| Formula | Case | Method | Remark | Isotropic hyperfine parameter a for ²⁷Al [MHz] | ²⁷Al dipolar hyperfine coupling b (A_∥ = a_iso + 2b) [MHz] |
|---|---|---|---|---|---|
| w-AlN | Be-Zr pair (Be_Al–Zr_Al), charge +1, spin 1/2, about C1 symmetry, nucleus: Al with 4 N at 1.87 to 1.90 Å, 1.89 Å from the atom with the most spin, the lower in isotropic coupling's size of 2 such | DD-PBE0 on HSE06 geometries | the isotropic part lacks core polarization | -27.2 | 1.06 |